Zn3MgO4 (#156), -2% axial strain in the [0001] direction | PBE | E_strained − E_unstrained: 1.936 meV per atom | uniaxial stress (+ tensile, − compressive): -2.259 GPa
Pt3IrSi4 (#6), biaxial ε_∥ = +1.2%, (010) plane | PET-MAD-S 1.6 (machine-learned potential) | E_strained − E_unstrained: 3.778 meV per atom | ⟨σ_∥⟩ (tension positive): 3.276 GPa
TiHfO4 (#30), (001) plane strained biaxially by +2.4%, remaining dimensions unchanged | MACE-MPA-0 (machine-learned potential) | E_strained − E_unstrained: 17.83 meV per atom | ⟨σ_∥⟩ (tension positive): 9.892 GPa
AuCuSnBi (P3m1), +1% biaxial strain in the (11-20) plane | SevenNet-l3i5 (machine-learned potential) | E_strained − E_unstrained: 0.939 meV per atom | ⟨σ_∥⟩ (tension positive): 0.654 GPa
W2Nb5TiC4 (#6), +1.6% strain along [001], no Poisson relaxation | PET-MAD-S 1.6 (machine-learned potential) | E_strained − E_unstrained: 3.874 meV per atom | uniaxial stress (+ tensile, − compressive): 5.794 GPa
Mg2SnGeO6 (R3), -1% biaxial strain in the (11-20) plane | PBE+D3(BJ) | E_strained − E_unstrained: 2.095 meV per atom | ⟨σ_∥⟩ (tension positive): -3.159 GPa
InAlO3 (C2/m), +4.5% uniaxial strain along [001] | MACE-MPA-0+D3(BJ) (machine-learned potential) | E_strained − E_unstrained: 15.04 meV per atom | uniaxial stress (+ tensile, − compressive): 8.972 GPa
MoW3S8 (#187), biaxial ε_∥ = -2.25%, (0001) plane | PET-MAD-S 1.6+D3(BJ) (machine-learned potential) | E_strained − E_unstrained: 18.23 meV per atom | ⟨σ_∥⟩ (tension positive): -7.322 GPa
NaLi2F3 (P2/m), +0.5% biaxial strain in the (010) plane | PET-MAD-S 1.6 (machine-learned potential) | E_strained − E_unstrained: 0.178 meV per atom | ⟨σ_∥⟩ (tension positive): 0.609 GPa
TaScMg2 (#25), (001) plane strained biaxially by +2%, remaining dimensions unchanged | MACE-MPA-0 (machine-learned potential) | E_strained − E_unstrained: 8.043 meV per atom | ⟨σ_∥⟩ (tension positive): 2.991 GPa
AlInN2 (#156), -3% axial strain in the [0001] direction | PBEsol | E_strained − E_unstrained: 10.27 meV per atom | uniaxial stress (+ tensile, − compressive): -8.089 GPa
LaLuO3 (P3m1), -0.8% uniaxial strain along [0001] | SevenNet-l3i5+D3(BJ) (machine-learned potential) | E_strained − E_unstrained: 0.312 meV per atom | uniaxial stress (+ tensile, − compressive): -0.875 GPa
InCo2Sb (#12), biaxial ε_∥ = -1.5%, (100) plane | PET-OMAD-S (machine-learned potential) | E_strained − E_unstrained: 5.328 meV per atom | ⟨σ_∥⟩ (tension positive): -3.642 GPa
alpha-Si3N4 (#159), biaxial ε_∥ = +0.8%, (10-10) plane | GFN1-xTB (tight binding) | E_strained − E_unstrained: 1.575 meV per atom | ⟨σ_∥⟩ (tension positive): 2.732 GPa
Li8SiO6 (#185), +3% shear deformation between [11-20] and [1-100] | PET-OMAD-S+D3(BJ) (machine-learned potential) | E_strained − E_unstrained: 1.376 meV per atom | shear stress component: 1.716 GPa
Yb2SO (P4/mmm), +2% biaxial strain in the (001) plane, other dimensions held | PBE (remark: 4f levels left out) | E_strained − E_unstrained: 8.790 meV per atom | ⟨σ_∥⟩ (tension positive): 3.680 GPa
NbTiO4 (#29), biaxial ε_∥ = -1.2%, (100) plane | MACE-MPA-0 (machine-learned potential) | E_strained − E_unstrained: 2.182 meV per atom | ⟨σ_∥⟩ (tension positive): -2.446 GPa
beta-CuCl, -0.8% axial strain in the [1-100] direction | PET-OMAD-S+D3(BJ) (machine-learned potential) | E_strained − E_unstrained: 0.050 meV per atom | uniaxial stress (+ tensile, − compressive): -0.107 GPa
NASICON-type Sn2RbP3O12, -0.8% axial strain in the [0001] direction | PET-MAD-S 1.6 (machine-learned potential) | E_strained − E_unstrained: 0.343 meV per atom | uniaxial stress (+ tensile, − compressive): -1.039 GPa
Sc4YN5 (#12), biaxial ε_∥ = +1%, (001) plane | r2SCAN | E_strained − E_unstrained: 2.905 meV per atom | ⟨σ_∥⟩ (tension positive): 4.189 GPa
AlB4N4P (#160), (0001) plane strained biaxially by +1.5%, remaining dimensions unchanged | GFN1-xTB (tight binding) | E_strained − E_unstrained: 5.813 meV per atom | ⟨σ_∥⟩ (tension positive): 7.449 GPa
SnSi3O8 (#25), +1% axial strain in the [001] direction | PET-MAD-S 1.6 (machine-learned potential) | E_strained − E_unstrained: 1.380 meV per atom | uniaxial stress (+ tensile, − compressive): 5.008 GPa
Al4Ga4NP7 (#8), +1.2% shear deformation between [001] and [010] | PBE | E_strained − E_unstrained: 0.386 meV per atom | shear stress component: 0.525 GPa
Zn5MgO6 (#156), -1.5% axial strain in the [1-100] direction | rigid-ion Morse (force field) | E_strained − E_unstrained: 0.826 meV per atom | uniaxial stress (+ tensile, − compressive): -1.481 GPa
SnSi7 (#38), biaxial ε_∥ = -2%, (001) plane | CHGNet 0.3.0 (machine-learned potential) | E_strained − E_unstrained: 3.211 meV per atom | ⟨σ_∥⟩ (tension positive): -1.139 GPa
HgAs2O6 (#162), (0001) plane strained biaxially by +2.25%, remaining dimensions unchanged | PET-OMat-S (machine-learned potential) | E_strained − E_unstrained: 14.29 meV per atom | ⟨σ_∥⟩ (tension positive): 7.982 GPa
WMoS2Se2 (P3m1), +2% uniaxial strain along [11-20] | PET-OMat-S+D3(BJ) (machine-learned potential) | E_strained − E_unstrained: 4.163 meV per atom | uniaxial stress (+ tensile, − compressive): 3.505 GPa
ZnCd5Te6 (P31m), +1% biaxial strain in the (0001) plane | Stillinger-Weber (force field) | E_strained − E_unstrained: 1.700 meV per atom | ⟨σ_∥⟩ (tension positive): 0.816 GPa
NbTaC2 (#12), -0.8% axial strain in the [001] direction | PET-OMat-S (machine-learned potential) | E_strained − E_unstrained: 0.831 meV per atom | uniaxial stress (+ tensile, − compressive): -2.992 GPa
Ti4CaS8 (#166), +2% strain along [11-20], no Poisson relaxation | PET-OMat-S (machine-learned potential) | E_strained − E_unstrained: 3.049 meV per atom | uniaxial stress (+ tensile, − compressive): 2.194 GPa
kesterite SnZnCu2S4, -3% strain along [001], no Poisson relaxation | PET-OMat-S (machine-learned potential) | E_strained − E_unstrained: 5.245 meV per atom | uniaxial stress (+ tensile, − compressive): -2.793 GPa
tr3-CaSi2, biaxial ε_∥ = -1.2%, (0001) plane | PET-OMat-S (machine-learned potential) | E_strained − E_unstrained: 3.171 meV per atom | ⟨σ_∥⟩ (tension positive): -1.932 GPa